r²SCAN+U gives Er2Mn2O7 in Fd-3m an average Bader charge of Er of 2.22 e, an average Bader charge of Mn of 2.04 e and an average Bader charge of O of -1.22 e.
DFT-r2SCAN predicts that F7NaTl2 in R-3m, #166 has an average Bader charge of Na of 0.92 e, an average Bader charge of Tl of 1.99 e and an average Bader charge of F of -0.70 e.
DFT-r2SCAN predicts that CaAg11Al in C2/m has an average Bader charge of Ca of 1.47 e, an average Bader charge of Ag of -0.24 e and an average Bader charge of Al of 1.20 e.
r²SCAN+rVV10 predicts that Ra2US4 in Pbam has an average Bader charge of Ra of 1.51 e, an average Bader charge of U of 2.15 e and an average Bader charge of S of -1.29 e.
DFT-r2SCAN gives Ba2Ag7Ga2 in C2/m an average Bader charge of Ba of 1.24 e, an average Bader charge of Ag of -0.33 e and an average Bader charge of Ga of -0.08 e.
DFT-r2SCAN gives AlMn4Zr5 in Pmmm, #47 an average Bader charge of Zr of 0.72 e, an average Bader charge of Mn of -0.68 e and an average Bader charge of Al of -0.88 e.
DFT-r2SCAN predicts that NbNi4P4V4 in I4/m, #87 has an average Bader charge of Nb of 0.75 e, an average Bader charge of V of 1.08 e, an average Bader charge of Ni of -0.10 e and an average Bader charge of P of -1.16 e.
r²SCAN+U gives BaCaF7Mn in P21/c, #14 an average Bader charge of Ba of 1.76 e, an average Bader charge of Ca of 1.69 e, an average Bader charge of Mn of 2.03 e and an average Bader charge of F of -0.78 e.
r²SCAN+rVV10 predicts that IrRhSr6 in C2/m, #12 has an average Bader charge of Sr of 0.93 e, an average Bader charge of Rh of -2.73 e and an average Bader charge of Ir of -2.86 e.
DFT-r2SCAN gives Ag2F6Zr in P42/mnm, #136 an average Bader charge of Ag of 0.83 e, an average Bader charge of Zr of 2.87 e and an average Bader charge of F of -0.76 e.
r²SCAN+U predicts that Br6K2PuTl in P21/c, #14 has an average Bader charge of K of 0.87 e, an average Bader charge of Tl of 0.70 e, an average Bader charge of Pu of 1.95 e and an average Bader charge of Br of -0.73 e.
DFT-r2SCAN gives HfZn6Zr in P-6m2, #187 an average Bader charge of Hf of 1.41 e, an average Bader charge of Zr of 1.39 e and an average Bader charge of Zn of -0.47 e.
r²SCAN+U gives CaLaO6Ti2 in Pc, #7 an average Bader charge of Ca of 1.61 e, an average Bader charge of La of 2.13 e, an average Bader charge of Ti of 2.21 e and an average Bader charge of O of -1.36 e.
r²SCAN+rVV10 predicts that AtLuO in P4/nmm, #129 has an average Bader charge of Lu of 2.11 e, an average Bader charge of O of -1.43 e and an average Bader charge of At of -0.68 e.
r²SCAN+rVV10 gives IrRuTe6 in P-1, #2 an average Bader charge of Ru of -0.11 e, an average Bader charge of Ir of -0.44 e and an average Bader charge of Te of 0.09 e.
DFT-r2SCAN gives Ag2BiSe4Y in P2/m, #10 an average Bader charge of Ag of 0.43 e, an average Bader charge of Y of 1.97 e, an average Bader charge of Bi of 1.14 e and an average Bader charge of Se of -0.99 e.
DFT-r2SCAN predicts that Ga8Zn3 in Pm-3m, #221 has an average Bader charge of Zn of -0.12 e and an average Bader charge of Ga of 0.05 e.
DFT-r2SCAN predicts that BaCa2(PO4)2 in R-3 has an average Bader charge of Ba of 1.64 e, an average Bader charge of Ca of 1.66 e, an average Bader charge of P of 3.85 e and an average Bader charge of O of -1.58 e.
DFT-r2SCAN predicts that Ca2AgScSe4 in P2/m has an average Bader charge of Ag of 0.41 e, an average Bader charge of Ca of 1.49 e, an average Bader charge of Sc of 1.84 e and an average Bader charge of Se of -1.31 e.
DFT-r2SCAN predicts that CuIn3Na4O8 in C2/m, #12 has an average Bader charge of Na of 0.87 e, an average Bader charge of Cu of 1.27 e, an average Bader charge of In of 1.88 e and an average Bader charge of O of -1.30 e.
DFT-r2SCAN predicts that CrIrSe4 in P21/c has an average Bader charge of Cr of 1.18 e, an average Bader charge of Ir of 0.28 e and an average Bader charge of Se of -0.36 e.
DFT-r2SCAN gives strontium borohydride in Pbcn, #60 an average Bader charge of Sr of 1.64 e, an average Bader charge of B of 1.78 e and an average Bader charge of H of -0.65 e.
DFT-r2SCAN gives gadolinium fluorosulfide in P4/nmm, #129 an average Bader charge of Gd of 2.09 e, an average Bader charge of S of -1.26 e and an average Bader charge of F of -0.83 e.
DFT-r2SCAN gives Mg2HfZr2 in I4/mmm an average Bader charge of Mg of 0.51 e, an average Bader charge of Hf of 0.08 e and an average Bader charge of Zr of -0.55 e.
DFT-r2SCAN predicts that ErPdTl in P-62m, #189 has an average Bader charge of Er of 1.62 e, an average Bader charge of Pd of -1.10 e and an average Bader charge of Tl of -0.52 e.
r²SCAN+rVV10 gives gallium(III) selenide in P6122, #178 an average Bader charge of Ga of 1.08 e and an average Bader charge of Se of -0.72 e.
DFT-r2SCAN predicts that BrMoO4Sm in P-1, #2 has an average Bader charge of Sm of 2.26 e, an average Bader charge of Mo of 2.76 e, an average Bader charge of O of -1.08 e and an average Bader charge of Br of -0.70 e.
DFT-r2SCAN predicts that Co2Ga2Y in P4/nmm, #129 has an average Bader charge of Y of 1.75 e, an average Bader charge of Co of -0.63 e and an average Bader charge of Ga of -0.25 e.
DFT-r2SCAN gives BaPdGa in P213 an average Bader charge of Ba of 1.24 e, an average Bader charge of Pd of -1.13 e and an average Bader charge of Ga of -0.11 e.
r²SCAN+rVV10 gives C13H5ClO9Ru3 in P-1, #2 an average Bader charge of Ru of 0.81 e, an average Bader charge of H of 0.06 e, an average Bader charge of C of 0.65 e, an average Bader charge of O of -1.19 e and an average Bader charge of Cl of -0.53 e.
DFT-r2SCAN gives Rh5W in Cmmm, #65 an average Bader charge of W of 1.19 e and an average Bader charge of Rh of -0.24 e.
DFT-r2SCAN gives NbSb in P213, #198 an average Bader charge of Nb of 0.78 e and an average Bader charge of Sb of -0.78 e.